With TASK, we obtain for a regular Si atom (as a self-trapping site) near the interface of monoclinic HfO2(001) on amorphous SiO2 (site in the amorphous SiO$_2$ film, 0.6 Å off interface 1, CN = 4 (O)) (remark: one site in one model; includes a wider rearrangement of the stack; the carrier is trapped on other atoms nearby; the same calculation in HSE06 missed its lab check) an effective correlation energy U (charge -1) of -0.80 eV.
Calculations on the Σ5 (430)/(100)[001] asymmetric tilt grain boundary in fluorite CoSi2 with PBEsol + Landauer transport (remark: the same calculation in r2SCAN missed its lab check on pure metals' clean boundaries; its magnetic state is unsure) yield a specific resistance of 2.51 fΩ m², a mean electron reflection probability (incident from the (430) grain) of 66.9 %, a mean electron reflection probability (incident from the (100) grain) of 66.8 % and a Landauer conductance per area of 0.2668 ×10¹⁵ S/m².
With r²SCAN, we obtain for an O atom (bonded to 1 In and 2 Ga; to 1 In, 1 Ga and 1 Zn without the defect; 3.60 Å from the defect) at an O vacancy (charge +2; the missing O was bonded to 2 Ga and 1 Zn; nearest metals Ga at 1.7 Å, Zn at 1.9 Å, Ga at 1.9 Å, Zn at 3.3 Å and In at 3.3 Å) in a-InGaZnO (In:Ga:Zn = 1:1:2) (remark: not checked against measurements; a learned potential made the glass; the structure isn't a minimum in HSE06; includes a lasting rearrangement of the glass; without the cell's charged background, about 0.2 eV higher per unit of positive charge; with the core hole its sign may differ) an initial-state O 1s binding-energy shift (relative to its element's mean in the defect-free film) of 0.45 eV and an initial-state O 1s binding-energy shift (relative to the same atom without the defect) of 0.64 eV.
With GGA-PBEsol, we obtain for In-doped wurtzite GaN with In on 8.33% of cation sites (stress-free, Ga$_{44}$In$_4$N$_{48}$ SQS supercell, one configuration, monodomain) (remark: not checked against measurements) an elastic constant C11 of 328 GPa, an elastic constant C12 of 126 GPa, an elastic constant C13 of 93 GPa, an elastic constant C33 of 362 GPa and an elastic constant C44 of 86 GPa.
Calculations on dissociation of adsorbed CH$_2$NH$_2$ into CHNH$_2$* and H* on Si-terminated Mo$_3$Si(110) with rev-vdW-DF2 (remark: not checked against measurements) yield a reaction energy (each species adsorbed separately) of 0.48 eV.
Calculations on gallium-doped tetragonal ZrO$_2$ (space group P42/nmc) with Ga on 12.5% of its cation sites and compensating vacancies on 3.12% of its O sites (relaxed lattice parameters and positions (zero stress), one Zr$_{28}$Ga$_4$O$_{62}$ SQS, no configurational averaging) with GGA-PBEsol (remark: not checked against measurements; the tetragonal cell is distorted, and is tetragonal only on average) yield a shortest edge of the pseudocubic cell of 5.052 Å, a middle edge of the pseudocubic cell of 5.095 Å and a longest edge of the pseudocubic cell of 5.136 Å.
Calculations on the tungsten (110) surface with adsorbed CH$_3$ (in-plane cell area 1.14 nm²) with optB88-vdW//rev-vdW-DF2 yield a mean adsorption energy per adsorbate (negative if bound) (12.3 per nm²) of -1.63 eV.
With r²SCAN+rVV10, we obtain for one CO2 molecule in amorphous phase of SiO$_2$ (transition-state structure in the ring of 8 Si and 8 O forming one cell's limiting constriction, whose centre lies 2.31 Å from the nearest atom of the undistorted network, shortest contact 2.62 Å from guest C to host O) (remark: a learned potential made the glass) a harmonic wavenumber of the guest with the glass held still (highest mode) of 2420 cm-1, a harmonic wavenumber of the guest with the glass held still (2nd highest mode) of 1360 cm-1, a harmonic wavenumber of the guest with the glass held still (3rd highest mode) of 640 cm-1, a harmonic wavenumber of the guest with the glass held still (4th highest mode) of 620 cm-1, a harmonic wavenumber of the guest with the glass held still (5th highest mode) of 260 cm-1 and a harmonic wavenumber of the guest with the glass held still (6th highest mode) of 230 cm-1.
Calculations on the gas-phase reaction [Mo(NH2)5]2 → 2 Mo(NH2)5 with PBE0-D3(BJ) (remark: not checked against measurements; a ground state's spin is unsure) yield a dissociation enthalpy at 298 K of 54.3 kJ/mol and a reaction entropy at 298 K and 1 bar of 213 J/(mol K).
With ωB97X-D3(BJ), we obtain for gaseous ClO3F⁺ (doublet, cation of: fluorotrioxochlorine) a zero-point energy of 0.387 eV, a lowest harmonic wavenumber of 170 cm-1 and a highest harmonic wavenumber of 1406 cm-1.
Calculations on the reaction Al(C2H5)2* → Al(C2H5)* + C2H5* on Al/Ir-terminated IrAl(110) with RPBE//rev-vdW-DF2 (remark: this method puts whole depositions too far uphill) yield a reaction energy (each species adsorbed separately) of -0.53 eV.
With HSE, we obtain for an O vacancy in amorphous In-Zn oxide (In:Zn = 1:5) (mean over 3 sites with 2 In + 2 Zn around the O site) (remark: a learned potential made the glass; not checked against measurements; the RPA puts such levels lower in energy; some of its traps are shallow in r2SCAN, and may ionise in a larger cell) a transition level below conduction band (+2/0) of -0.12 eV, a transition level below conduction band (+2/0, after any downhill hop at each charge) of -0.18 eV and a transition level below conduction band (+2/0, with both charges kept at one site) of -0.12 eV.
With ωB97X-D3(BJ), we obtain for gaseous TiF3(NH3)⁺ (singlet, cation of: amminetrifluorotitanium) a zero-point energy of 1.270 eV, a lowest harmonic wavenumber of 80 cm-1 and a highest harmonic wavenumber of 3518 cm-1.
Calculations on polar orthorhombic (Pca21) HfO$_2$ with La on 3.12% of the cation sites and Ta on 3.12% of the cation sites (unstressed, one Hf$_{30}$LaTaO$_{64}$ special quasi-random structure, single-domain, long axis labelled 1, positive 3 along the polarization relative to the fluorite parent phase) with r²SCAN+rVV10 (remark: not checked against measurements) yield a piezoelectric constant d33 of -2.4 pm/V, a piezoelectric constant d31 of -3.2 pm/V, a piezoelectric constant d32 of -1.6 pm/V, a piezoelectric constant d15 of -2.6 pm/V, a piezoelectric constant d24 of 7.0 pm/V and a piezoelectric constant d33,f of a clamped film (along c) of -3.89 pm/V.
Calculations on the etch step (*Ge)SiI3 + HF(g) + H2O(g) → *GeH + H2O(g) + SiI3F(g) (HF breaking the last Si-Ge back bond, with H2O as the proton's relay) on H/Ge(111) at a coverage of one H on every top-layer Ge atom (simulation cell of 1.25 nm²) with r²SCAN+rVV10 (remark: the saddle covers only part of the step) yield a change in the cell's outward dipole (at the transition state, from the surface before the step) of 0.27 e Å, a Hirshfeld charge of the reacting Ge atom (at the transition state) of -0.07 e, a Hirshfeld charge of the reacting Si atom (at the transition state) of 0.26 e, a Hirshfeld charge of the reacting F atom (at the transition state) of -0.18 e and a Hirshfeld charge of the reacting O atom (at the transition state) of -0.08 e.
With r²SCAN, we obtain for a Ta interstitial in 4H-SiC (4H polytype, charge +3, atom: Si with 3 C at 1.76 to 1.92 Å, 1 Ta at 2.27 Å and 1 Si at 2.62 Å, 2.3 Å from the defect) a Bader charge of Si (ground state) of 2.34 e and a change in the Bader charge of Si (from the perfect crystal) of -0.39 e.